## Al1 Ga2 N3 in P-3m1, #164, at the lattice parameters of Sc$_{2}$AlN$_{3}$
PET-OMat-S (machine-learned potential) results
elastic tensor component C$_{44}$: 69.88 GPa